Computed values

[DFT (r2SCAN)] CdHg2ZnTe4 in Cm: lattice constant a = 7.871 Å, lattice constant b = 4.562 Å, lattice constant c = 15.03 Å, density = 6.704 g/cm³, mean distance to the nearest neighbour = 2.772 Å, mean distance from Cd to its 4 nearest neighbours = 2.824 Å
[r2SCAN+D3(BJ)] HfTaSe4 in P-3m1: lattice constant a = 3.620 Å, lattice constant c = 24.88 Å
[DFT (r2SCAN)] ZrNbSi2As2 in P4mm, Hf substituting for Zr, 1 in 4: lattice constant a = 3.549 Å, lattice constant c = 8.127 Å, mean distance from the doped site to its 9 nearest neighbours = 2.778 Å, change in volume per atom = -0.323 %
[DFT (r2SCAN)] V3WAl2C2 in P3m1, Mo substituting for V (site 3 of 3), 1 in 12: lattice constant a = 2.928 Å, lattice constant c = 13.23 Å, mean distance from the doped site to its 3 nearest neighbours = 2.096 Å, change in volume per atom = 0.803 %
[HSE06+D3] Pt4S3Se5 in Pm: lattice constant a = 5.226 Å, lattice constant b = 3.639 Å, lattice constant c = 12.62 Å, density = 8.801 g/cm³, mean distance to the nearest neighbour = 2.424 Å, β of the conventional cell = 90.37 °
[DFT (r2SCAN)] HMnOCl in Cmc21: lattice constant a = 3.491 Å, lattice constant b = 6.033 Å, lattice constant c = 10.29 Å
[DFT (r2SCAN)] Mg2ScCu in C2/m, Li_Mg (12-fold site), substitution level 1/16: lattice constant a = 6.338 Å, lattice constant b = 6.339 Å, lattice constant c = 8.382 Å, mean distance from the doped site to its 12 nearest neighbours = 3.200 Å, change in volume per atom = -0.203 %
[DFT (r2SCAN)] NiIn4Ag in P4/mmm: lattice constant a = 3.119 Å, lattice constant c = 12.72 Å, density = 8.398 g/cm³, mean distance to the nearest neighbour = 2.892 Å, mean distance from In to its 12 nearest neighbours = 3.141 Å